* monoclinic HfO2 (P21/c), F on O's site next to Nb on Hf's site, charge 0, spin 1, on the O site with 3 Hf at a mean 2.08 Å, about C1 symmetry, nucleus: Nb with 6 O at 2.09 to 2.27 Å and 1 F at 2.22 Å, part of the defect and with the most spin: DD-PBE0 on HSE06 geometries integrated spin magnetization in the atom's Voronoi volume 1.506 electrons
* β-silicon carbide, Ni-for-Si substitution (Ni_{Si}), 3C polytype, charge -1, spin 3/2, about Td symmetry, nucleus: Ni with 4 C at 1.98 Å, part of the defect and with the most spin: PBEsol on HSE06 geometries integrated spin magnetization in the atom's Voronoi volume 1.243 electrons
* ordered Hf0.5Zr0.5O2 (Pc, #7), Y–Al defect pair (Y_{Hf}–Al_{Hf}), polar orthorhombic phase, Hf and Zr in alternate (001) planes, charge -1, spin 1/2, about C1 symmetry, nucleus: Y with 7 O at 2.14 to 2.56 Å, part of the defect, 2.56 Å from the atom with the most spin: DD-PBE0 on HSE06 geometries (remark: this charge is never the stable one) integrated spin magnetization in the atom's Voronoi volume 0.001 electrons
* diamond cubic Si (Fd-3m), Bi on Si's site next to S on Si's site, charge 0, spin 1/2, about Cs symmetry, nucleus: Si with 4 Si at 2.36 to 2.37 Å, 5.85 Å from the atom with the most spin, mean of 2 alike: PBEsol on HSE06 geometries (remark: probably depends on the cell's size) integrated spin magnetization in the atom's Voronoi volume 0.008 electrons